According to DFT (r2SCAN), monoclinic Sn7Ag2Sr3 (P2/m) has an average Bader charge of Sr of 1.38 e, an average Bader charge of Ag of -0.60 e and an average Bader charge of Sn of -0.42 e. At the DFT (r2SCAN) level, Ca2Ag2Au (C2/m) shows an average Bader charge of Ca of 1.40 e, an average Bader charge of Ag of -0.81 e and an average Bader charge of Au of -1.16 e.